{"compound": "the reaction RuH(PF3)3* → RuH(PF3)2* + PF3* on Al/Ru-terminated RuAl(110)", "method": "optB88-vdW//rev-vdW-DF2", "remark": "this method puts whole depositions too far uphill", "energy of reaction with all species adsorbed separately [eV]": -0.48}
{"compound": "fluorinated (1̄11) facet of m-ZrO₂ carrying 18.0 F per square nanometre", "system": "ligand transfer F* + AlCl(CH3)2 → Cl* + AlF(CH3)2, which hands Cl to a top Zr atom (originally bonded to 5 F and 3 O; already with 2 Cl in place of as many F), 1.33 nm² slab cell", "method": "r2SCAN+rVV10", "remark": "not checked against measurements; the ligand ends on another atom; the starting surface has a lower form; the surface is metastable, as it has a lower form", "net reaction energy including product desorption, relative to the separated reactants [eV]": 0.15, "product desorption energy [eV]": 1.17}
{"compound": "4H-SiC(0001) with one OH on each top Si atom", "system": "reaction O-H* + SiH3(NiPr2) → O-SiH3* + HNiPr2 (first ligand exchange), in-plane supercell area 0.98 nm²", "method": "ωB97M-V//r2SCAN+rVV10", "remark": "not checked against measurements; on the hexagonally stacked one of this polytype's two terraces; the by-product is still bonded", "reaction energy to the adsorbed product state, referenced to the separated reactants, before desorption [eV]": -0.38}
{"compound": "amorphous Si₃N₄ slab bearing 4.3 NH₂ and 4.3 NH per square nanometer of surface", "system": "etch step (*N)3SiF + HCl(g) → (*N)2SiClF + *NH (HCl breaking the Si-N back bond), Si center, neighbors before reaction F (1.61 Å), N (1.74 Å), N (1.74 Å) and N (1.75 Å), scission of the 1.74 Å bond, 1.16 nm² cell", "method": "rev-vdW-DF2//r2SCAN+rVV10", "remark": "not checked against measurements; its edge-sharing tetrahedra may be unusually reactive; one patch of a glass that a learned potential made; one site of one small amorphous model; the surface is metastable, as it has a lower form", "energy change on forming the product from the separated reactants [eV]": -0.42}